Calculated properties

monoclinic MoVS3Se (Cm) | LDA | DOS within ~0.4 eV of EF: 0.545 states/eV per atom
monoclinic LaAuS2(010) slab (C2/m), 11.5 Å slab | HSE03 | theoretical bandgap: 2.18 eV
rhombohedral Mg2Sc2Ag3 (R-3m) | PET-OMat-S (machine-learned potential) | bulk elastic modulus: 58 GPa
In6Ga2Bi (C2/m), (010) surface, 7.0 Å film | r²SCAN | work function Φ: 4.01 eV
rhombohedral Ba2AgCu(11-20) slab (R3m), 4.6 Å slab | r2SCAN+SOC (remark: doubtful: it includes the strain energy of another functional's geometry) | E_surf: 0.52 J/m2
monoclinic CuGe2As3 (Cc), Si_Ge (site 1 of 2), 1 in every 12 substituted | r2SCAN+D3(BJ)-ATM | energy of substitution: -0.10 eV
Pd5BiSe2 (I4/mmm), sheet, 2 layers | PBEsol+DMFT | highest long-lived on-site d-electron moment in the paramagnetic (PM) phase: 0.039 μ_B | largest instantaneous d-shell moment m_inst: 0.775 μ_B | quasiparticle mass enhancement: 1.053
monoclinic NbVS5 (P21/m), two-dimensional crystal, 1-layer | r2SCAN+D3(BJ) | mean nearest-neighbour (NN) spacing: 2.292 Å | vertical distance between the top and bottom atoms: 7.274 Å | lattice constant a: 3.307 Å | cell length b: 9.731 Å